Computed values

PBEsol on r2SCAN geometries gives Pt migration by the vacancy mechanism in ZrN (Fm-3m) (on N's site, paired with a vacancy of N) (remark: not checked against measurements) a vacancy–solute binding energy, positive for attraction of 0.04 eV.

RPBE on r2SCAN geometries predicts that vacancy-mediated La diffusion in TiSi₂ (titanium silicide) (Fddd) (on Si's site, paired with a vacancy of Si, axes a < b < c) (remark: not checked against measurements; may not be converged with the cell's size) has a vacancy–solute binding energy, positive for attraction of 1.84 eV.

r2SCAN meta-GGA predicts that vacancy-mediated Co diffusion in NbC (niobium carbide) (Fm3̄m) (on Nb's site, paired with a vacancy of Nb) (remark: not checked against measurements) has a vacancy–solute binding energy, positive for attraction of -0.02 eV.

PBEsol on r2SCAN geometries predicts that vacancy-mediated W diffusion in Mo₂N (molybdenum nitride) (I4₁/amd) (on Mo's site, paired with a vacancy of Mo) (remark: not checked against measurements; the host's order may not be its lowest; the perfect host can distort, which makes this less sure; may not be converged with the cell's size) has a vacancy–solute binding energy, positive for attraction of -0.20 eV.

RPBE on r2SCAN geometries gives Au migration by the vacancy mechanism in TiAl3 (I4/mmm) (on Al's site, paired with a vacancy of Al) (remark: not checked against measurements; the host rearranges differently round the pair and the lone vacancy) a vacancy–solute binding energy, positive for attraction of 0.34 eV.

RPBE on r2SCAN geometries predicts that Ru migration by the vacancy mechanism in VN (P-6m2) (on V's site, paired with a vacancy of V) (remark: not checked against measurements) has a vacancy–solute binding energy, positive for attraction of 0.46 eV.

RPBE on r2SCAN geometries predicts that vacancy-mediated W diffusion in Mo₂C (molybdenum carbide) (Pbcn) (on Mo's site, paired with a vacancy of Mo, axes a < c < b) (remark: not checked against measurements) has a vacancy–solute binding energy, positive for attraction of 0.05 eV.

optB86b-vdW on r2SCAN geometries gives vacancy-mediated Ru diffusion on the Ta sublattice in Ta₄N₃ (tantalum nitride) (I4/mmm) (an ordered alloy) (remark: not checked against measurements) a vacancy–solute binding energy, positive for attraction of 0.08 eV.

PBEsol on r2SCAN geometries gives vacancy-mediated In diffusion in NiAl intermetallic (Pm3̄m) (on Al's site, paired with a vacancy of Al) (remark: not checked against measurements) a vacancy–solute binding energy, positive for attraction of 0.38 eV.

RPBE on r2SCAN geometries predicts that Ru migration by the vacancy mechanism in CuAl2 (I4/mcm) (on Al's site, paired with a vacancy of Al) (remark: not checked against measurements; a lower resting form in this method isn't counted) has a vacancy–solute binding energy, positive for attraction of 0.18 eV.

RPBE on r2SCAN geometries gives vacancy-mediated Cu diffusion in IrO₂ (iridium oxide) (P4₂/mnm) (on Ir's site, paired with a vacancy of Ir) (remark: not checked against measurements; a structure wasn't relaxed in its final electronic state) a vacancy–solute binding energy, positive for attraction of 0.04 eV.

RPBE on r2SCAN geometries gives vacancy-mediated Zn diffusion in TaC (tantalum carbide) (Fm3̄m) (on C's site, paired with a vacancy of C) (remark: not checked against measurements) a vacancy–solute binding energy, positive for attraction of 0.06 eV.

optB86b-vdW on r2SCAN geometries gives vacancy-mediated Co diffusion in NiSi (nickel silicide) (Pnma) (on Si's site, paired with a vacancy of Si, axes b < a < c) (remark: not checked against measurements) a vacancy–solute binding energy, positive for attraction of -0.18 eV.

r2SCAN meta-GGA gives vacancy-mediated Al diffusion in TiN (titanium nitride) (Fm3̄m) (on N's site, paired with a vacancy of N) (remark: not checked against measurements) a vacancy–solute binding energy, positive for attraction of 0.21 eV.

PBEsol on r2SCAN geometries gives vacancy-mediated Si diffusion in WC (tungsten carbide) (P6̄m2) (on W's site, paired with a vacancy of W) (remark: not checked against measurements) a vacancy–solute binding energy, positive for attraction of 0.69 eV.

PBEsol on r2SCAN geometries gives vacancy-mediated Cu diffusion in MoSi₂ (molybdenum silicide) (I4/mmm) (on Si's site, paired with a vacancy of Si) (remark: not checked against measurements; may not be converged with the cell's size; a lower, disordered structure isn't counted) a vacancy–solute binding energy, positive for attraction of -0.64 eV.

r2SCAN meta-GGA predicts that vacancy-mediated Pd diffusion in RuAl intermetallic (Pm3̄m) (on Ru's site, paired with a vacancy of Ru) (remark: not checked against measurements) has a vacancy–solute binding energy, positive for attraction of 0.14 eV.

PBEsol on r2SCAN geometries predicts that vacancy-mediated Cu diffusion in CoSi₂ (cobalt silicide) (Fm3̄m) (on Co's site, paired with a vacancy of Co) (remark: not checked against measurements) has a vacancy–solute binding energy, positive for attraction of -0.02 eV.

optB86b-vdW on r2SCAN geometries predicts that vacancy-mediated Al diffusion in Ta₂C (tantalum carbide) (P3̄m1) (on Ta's site, paired with a vacancy of Ta) (remark: not checked against measurements) has a vacancy–solute binding energy, positive for attraction of 0.58 eV.

RPBE on r2SCAN geometries gives Co migration by the vacancy mechanism in Al3Sc (Pm-3m) (on Al's site, paired with a vacancy of Al) (remark: not checked against measurements) a vacancy–solute binding energy, positive for attraction of -0.09 eV.

optB86b-vdW on r2SCAN geometries gives vacancy-mediated Al diffusion in MoP (molybdenum phosphide) (P6̄m2) (on P's site, paired with a vacancy of P) (remark: not checked against measurements) a vacancy–solute binding energy, positive for attraction of -0.02 eV.

optB86b-vdW on r2SCAN geometries gives Cu migration by the vacancy mechanism in HfC (Fm-3m) (on C's site, paired with a vacancy of C) (remark: not checked against measurements) a vacancy–solute binding energy, positive for attraction of 0.14 eV.

PBEsol on r2SCAN geometries predicts that Pt migration by the vacancy mechanism in Ti2N (P42/mnm) (on Ti's site, paired with a vacancy of Ti) (remark: not checked against measurements) has a vacancy–solute binding energy, positive for attraction of 0.66 eV.

RPBE on r2SCAN geometries predicts that vacancy-mediated Ru diffusion in NbN (niobium nitride) (P6̄m2) (on Nb's site, paired with a vacancy of Nb) (remark: not checked against measurements) has a vacancy–solute binding energy, positive for attraction of 1.06 eV.